Calculated properties

formula; symmetry; case; functional; remark; result
C-type yttrium sesquioxide; -; (Si_Y + Si_Y) complex, charge +1, spin 1/2, on the Y site with 6 O at a mean 2.28 Å and the Y site with 6 O at a mean 2.28 Å, about C1 symmetry, nucleus: O with 1 Si at 1.66 Å and 3 Y at 2.56 to 2.81 Å, 2.56 Å from the atom with the most spin; r²SCAN on HSE06 geometries; "this charge is never the stable one; in a test radical the isotropic part was over 25% off the all-electron value"; "¹⁷O hyperfine coupling (Axx + Ayy + Azz)/3 -32.2 MHz; ¹⁷O anisotropic hfi parameter (A∥ − a)/2 -1.57 MHz"
surface-hydroxylated m-HfO2(-111) (2.3 OH_t and 2.3 OH_br per nm²); -; C atom (bonded to N and 3 C) of intact adsorbed tBuNH2, 0.76 nm⁻² coverage; r²SCAN+rVV10; -; "bonded C–N distance 1.50 Å; lower end of the C–C bond-length range 1.52 Å; largest bonded C–C distance 1.53 Å; vertical offset Δz from the highest non-H atom of the pre-adsorption surface 1.8 Å"
MgZn3Se4; P-43m; Fe on Zn's site, an ordered alloy; HSE06; this method missed its lab check; "highest stable defect charge state 1 e; lowest thermodynamically stable charge state 0.00 e"
gaseous SnHEt3; -; name: triethylhydridotin; G0W0@ωB97X-D3(BJ)//ωB97X-D3(BJ); -; ionisation energy of occupied level 1, counted from the highest, degenerate levels grouped 9.5 eV
gas-phase ligand exchange CpIr(COD) + HCOOH → Ir(HCOO)(COD) + CpH; -; cod: 1,5-cyclooctadiene; PBE0-D3(BJ)//ωB97X-D3(BJ); "the same calculation in ωB97M-V missed its lab check on activation energies; the saddle lies below the separated products; part of the path wasn't followed, so the barrier may be higher"; activation enthalpy at 298 K relative to the separated reactants on the singlet surface 90.0 kJ mol⁻¹
adsorbed F atom on F-precovered Rh(111), precoverage 9.9 × 10¹⁴ cm⁻²; -; slab cell with a surface area of 1.01 nm²; r²SCAN+rVV10//rev-vdW-DF2; "the same calculation in rev-vdW-DF2 missed its lab check on clean surfaces; the slab's lower magnetic state isn't used"; "chemisorption or physisorption energy (negative if bound) -3.00 eV; change in E_ads with respect to the pristine surface (positive = less strongly bound) 0.75 eV"
the reaction Ru(C2H5)Cp(CO)2* → Ru(CH3CH)Cp(CO)2* + H* on Ru(10-15) precovered with 1.8 (Cp) per nm²; -; 1.69 nm² cell; rev-vdW-DF2; "this method missed its lab check on clean surfaces' barriers; the barrier may be far too high, as the path may not begin at the reactant's lowest pose; it binds differently on the clean surface"; change in transition-state energy from the clean surface, with both energies relative to the gas 0.07 eV
low-cristobalite SiO2 (101) facet terminated by single silanols at 4.9/nm²; -; Ga atom (bonded to 2 C and Cl, and to O of the surface) of intact adsorbed GaMe2Cl, 0.61 nm⁻² coverage; r²SCAN on r²SCAN+rVV10 geometries; -; "initial-state Bader charge of Ga (no core hole) 1.40 e; Bader charge of Ga with the core hole (hole charge included) 1.69 e; increase in the adsorbate's Bader electron population with the core hole (an overestimate of the charge transfer) 0.12"
amorphous In-Ga-Zn oxide (In:Ga:Zn = 1:3:6); -; O atom (bonded to 1 Ga and 3 Zn at 1.88 to 2.11 Å), defect-free, quenched sample 5; LAK on r²SCAN geometries; "such values missed their lab check; a learned potential made the glass"; oxygen-17 quadrupolar coupling C_Q -1.74 MHz
amorphous InGaZnO4 cooled from the melt at 3 K/ps; -; "Zn atom (neighbours O at 1.94, 1.99, 2.00 and 2.02 Å; nearest metal Zn at 3.04 Å; 2.17 Å from the defect) at an O vacancy (charge +2; the missing O was bonded to 2 Ga and 2 Zn; nearest metals Ga at 2.1 Å, Zn at 2.2 Å, Zn at 2.3 Å, Ga at 2.4 Å and In at 3.4 Å)"; LAK on r²SCAN geometries; "such values missed their lab check; a learned potential made the glass"; "⁶⁷Zn quadrupole coupling constant (C_Q) 23.2 MHz; asymmetry parameter η of the electric field gradient tensor 0.25"
aluminium nitride; -; Ag_Al defect, charge -1, spin 1/2, about C3v symmetry, nucleus: Al with 4 N at 1.89 to 1.91 Å, 7.09 Å from the atom with the most spin; HSE06; the isotropic part lacks core polarization; "smallest-magnitude principal value of the ²⁷Al hyperfine tensor 5.79 MHz; intermediate-magnitude principal value of the ²⁷Al hyperfine tensor 5.79 MHz; ²⁷Al principal hyperfine constant Aii (largest in magnitude) 8.84 MHz"
gallium mononitride; -; (F_N + S_N) complex, lowest-energy structure taken separately for each charge; HSE06; "the pair may not be bound; its two charges lie on unlike sites or axes; not checked against measurements"; "CTL (+3/+1) referenced to the valence band edge, cell volume changed hydrostatically by -1.5% 1.827 eV; CTL (+3/+1) referenced to the valence band edge, cell volume changed hydrostatically by +1.5% 1.864 eV; (+3/+1) charge transition level above the VBM at -2% biaxial strain in the (001) plane 1.650 eV; (+3/+1) charge transition level above the VBM at +2% biaxial strain in the (001) plane 1.874 eV; ε(+3/+1) − E_VBM for the lowest-energy orientation under [100] uniaxial stress at -1% strain 1.733 eV; ε(+3/+1) − E_VBM for the lowest-energy orientation under [100] uniaxial stress at +1% strain 1.808 eV"